Calculated properties

rhombohedral BN, sheet, 2L by vdW-DF-cx → cleavage energy Ecl 0.56 J/m2
β-InSe (space group P6_3/mmc), sheet, 2L by MACE-MPA-0+D3(BJ) (machine-learned potential) → cleavage energy Ecl 0.29 J/m2